DFT results

TiWB$_2$ (Amm2); r2SCAN meta-GGA; plasma energy in r2SCAN: 3.74 eV; resistivity at 300 K of a square wire 8 nm wide in r2SCAN: 27.1 μΩ cm; phonon-limited resistivity at 77 K by Ziman's formula in r2SCAN: 0.98 μΩ cm; Drude lifetime of the electrons at 300 K in r2SCAN: 27.9 fs; rise of the phonon-limited resistivity with temperature at 300 K in r2SCAN: 0.458 % per K; ratio of the highest to the lowest resistivity by direction in r2SCAN: 1.54
Ag$_2$Ga$_2$Te$_3$S (C2), temperature: 600, bands: hse06, carriers: holes, doping: 19; strained cells' stresses (r2SCAN+rVV10); longitudinal modulus, as AMSET was given it: 72 GPa